Computed values

When ZnPt2O6 [P-31m] is calculated with r2SCAN, the magnetisation is 0.24 T and the spin polarisation at Fermi level is -100 %.

We ran r2SCAN on CoNiGa3 [P2/m] and found that its states at the Fermi level is 0.40 per eV per atom.